{"formula": "Rb2Ra2SO2", "sg": "C2/m", "xc": "r2SCAN+D4", "remark": "doubtful", "hole mass (harmonic mean over directions) [m_e]": 1.245}
{"formula": "GaIBr", "sg": "C2/m", "xc": "r2SCAN+D3(BJ)", "hole mass (harmonic mean over directions) [m_e]": 0.873, "shear modulus (Hill average) [GPa]": 6.04, "Young's modulus (Hill average) [GPa]": 15.17, "highest zone-centre vibration of the computed cell [cm⁻¹]": 306.0, "Poisson's ratio (Hill average)": 0.256}
{"formula": "Ga2AlBN4", "sg": "P-42m", "xc": "DFT-LDA", "hole mass (harmonic mean over directions) [m_e]": 0.599}
{"formula": "Au2InScSe3S", "sg": "P1", "xc": "DFT-LDA", "remark": "doubtful", "hole mass (harmonic mean over directions) [m_e]": 0.818}
{"formula": "RaAlInBr6", "sg": "R3", "xc": "HSE06+D3(BJ)", "hole mass (harmonic mean over directions) [m_e]": 2.261, "elastic constant C11 [GPa]": 14.54, "elastic constant C12 [GPa]": 7.07, "elastic constant C13 [GPa]": 4.71, "elastic constant C33 [GPa]": 19.69, "elastic constant C44 [GPa]": 3.38}
{"formula": "CaS3", "sg": "Aea2", "xc": "PBEsol+D3(BJ)", "hole mass (harmonic mean over directions) [m_e]": 0.554}
{"formula": "Sn3Ge3Se2Te4", "sg": "Cm", "xc": "DFT-LDA", "remark": "doubtful: the cell's symmetry or starting geometry may have kept it from a lower structure", "hole mass (harmonic mean over directions) [m_e]": 0.183}
{"formula": "Bi4Se3O4", "sg": "Amm2", "xc": "HSE06 hybrid DFT", "remark": "doubtful", "hole mass (harmonic mean over directions) [m_e]": 0.437}